Calculated properties

TiS$_5$ [No. 63] | r2SCAN+SOC (remark: The undoped crystal's own electrons and holes change the coefficient by 10 μV/K or more up to 10¹⁹ per cm³ at 300 K, up to 10¹⁹ at 600 K and up to 10²⁰ at 900 K, and the second set's often at heavier doping and lower temperature too. Those values, of which some even have their sign reversed, hang on the gap, and on giving electrons and holes the same relaxation time. r2SCAN usually makes a gap too narrow. HSE06 gives these bands a gap of 0.06 eV) | undoped electrical conductivity over relaxation time at room temperature: 3.3 ×10¹⁸ per Ω m s | undoped electrical conductivity over relaxation time at 600 K: 9.0 ×10¹⁸ per Ω m s | undoped electrical conductivity over relaxation time at 900 K: 14 ×10¹⁸ per Ω m s
CsSmS2 [P63/mmc], electrons | r2SCAN+SOC | peak relaxation-time-normalized power factor at room temperature: 11 ×10¹⁰ W/(m K² s) | peak relaxation-time-normalized power factor at 600 K: 30 ×10¹⁰ W/(m K² s) | peak relaxation-time-normalized power factor at 900 K: 51 ×10¹⁰ W/(m K² s)
VCdO$_3$ [No. 62] | r2SCAN+U | √⟨u_a²⟩ of Cd at 298 K: 0.099 Å | b-axis RMS displacement of Cd at 298 K: 0.084 Å | r.m.s. amplitude of thermal vibration of Cd along the c-axis at T = 298 K: 0.095 Å | √⟨u_a²⟩ of V at 298 K: 0.072 Å | b-axis RMS displacement of V at 298 K: 0.066 Å | r.m.s. amplitude of thermal vibration of V along the c-axis at T = 298 K: 0.085 Å
Ta6S [C2/c], at 600 K | r2SCAN (remark: metallic, and in good metals electrons carry most of the heat; the lattice part leaves out scattering by electrons, so may be too high) | single-grain lattice thermal conductivity κ$_l$ (a axis, 100 nm grain): 2.4 W/(m·K) | lattice thermal conductivity κ$_L$ of an individual 100 nm crystallite along the b axis: 3.0 W/(m·K) | c-axis κ$_{ph}$ within one 100 nm crystallite: 2.1 W/(m·K)
Ag$_5$LaBa$_2$Se$_6$ [No. 12] | r2SCAN+SOC | undoped electrical conductivity over relaxation time along the best-conducting direction at 900 K: 0.00094 ×10¹⁸ per Ω m s | second-highest principal conductivity over scattering time at 900 K without doping: 0.00042 ×10¹⁸ per Ω m s | σ$_3$/τ (undoped, 900 K): 0.00011 ×10¹⁸ per Ω m s
Sn$_2$FeF$_6$ [No. 2] | r2SCAN+U+rVV10 and HSE06 | static dielectric constant κ: 27.3
barium acetylide [No. 15] | r2SCAN | energy above the convex hull: 44 meV per atom | cohesive energy: 5.85 eV/atom | density ρ: 3.82 g/cm³ [experiment: BaC2 (I4/mmm): density 3.9 g/cm³ (X-ray density)]
Pd$_2$As [No. 36], hole transport | HSE06+SOC | Seebeck coefficient at 600 K and a carrier concentration of 1e+18 cm⁻³: -4 uV/K | Seebeck coefficient at 600 K and a carrier concentration of 1e+19 cm⁻³: -4 uV/K | Seebeck coefficient at 600 K and a carrier concentration of 1e+20 cm⁻³: -4 uV/K | Seebeck coefficient at 600 K and a carrier concentration of 1e+21 cm⁻³: 1 uV/K